Simulation summary

When SrZn₂AlSi (I4mm) is calculated with HSE06, the density of states within about 0.4 eV of the Fermi level is 0.194 states/eV per atom.

We ran r2SCAN+rVV10+SOC on Ga substituting for In (next to 3 Ag and 9 In) in Ag3In4Sn (P3m1) (1 in 16) (remark: doubtful) and found that its density of states within about 0.4 eV of the Fermi level is 0.358 states/eV per atom.

When LaCr₂Ge₂C (P4/mmm) is calculated with r2SCAN, the density of states within about 0.4 eV of the Fermi level is 0.521 states/eV per atom, the spin polarisation near the Fermi level is 0.38 % and the largest spin moment on one atom is 1.822 μB.

When a neutral Au vacancy defect (site 3 of 4) in Ba₂Au₅Ge₃ (P-4m2) (simulation box of 30 atoms) is calculated with r2SCAN, the density of states within about 0.4 eV of the Fermi level is 0.358 states/eV per atom.

We ran PBEsol on Zn incorporated on the Pt sublattice in PtSi₂ (Fm-3m) (1 in every 16 substituted) and found that its density of states within about 0.4 eV of the Fermi level is 0.349 states/eV per atom.

We ran PBEsol on neutral Sc on the As site in SrScAs (P4/nmm) (simulation box of 48 atoms) and found that its density of states within about 0.4 eV of the Fermi level is 1.033 states/eV per atom.

We ran HISS on Ti₃SiGe₅ (C2) and found that its density of states within about 0.4 eV of the Fermi level is 0.310 states/eV per atom and its energy of mixing from TiSi2 and TiGe2 in the P6222 structure is 11.16 meV/atom.

When C incorporated on the N sublattice (next to 2 Hf and 4 Zr) in Hf₂Zr₂N₃ (P-1) (1 in every 12 substituted) is calculated with r2SCAN, the density of states within about 0.4 eV of the Fermi level is 0.351 states/eV per atom.

We ran LDA on Ti2V8GeSi5 (P1) and found that its density of states within about 0.4 eV of the Fermi level is 0.826 states/eV per atom.

When MnFe6Pt3Ni4 (P4mm) is calculated with HISS (remark: doubtful: the cell isn't fully relaxed), the density of states within about 0.4 eV of the Fermi level is 0.222 states/eV per atom, the spin polarisation near the Fermi level is -8.46 % and the largest spin moment on one atom is 4.147 μB.

We ran HSE06 on TiNbO₄ (Cm) (remark: doubtful: the result may have an error that comes from the set-up or the analysis) and found that its density of states within about 0.4 eV of the Fermi level is 0.262 states/eV per atom.

When a neutral Sn vacancy defect (site 2 of 2) in Pb₃CdSn₂Te₆ (Pm) (simulation box of 24 atoms) is calculated with PBEsol, the density of states within about 0.4 eV of the Fermi level is 0.297 states/eV per atom.

When MnCo₂PtNi₄ (P-4m2) is calculated with r2SCAN, the density of states within about 0.4 eV of the Fermi level is 0.897 states/eV per atom, the spin polarisation near the Fermi level is -61.76 % and the largest spin moment on one atom is 3.491 μB.

We ran HSE12s on YSc2N (R-3m) and found that its density of states within about 0.4 eV of the Fermi level is 0.865 states/eV per atom.

When Sc₃NiGa₂Al₃ (P31m) is calculated with mBEEF, the density of states within about 0.4 eV of the Fermi level is 0.310 states/eV per atom.

We ran r2SCAN+D3(BJ)-ATM on a neutral O vacancy defect (site 1 of 2) in Zr₈C₄O₃ (C2/m) (simulation box of 30 atoms) and found that its density of states within about 0.4 eV of the Fermi level is 0.325 states/eV per atom.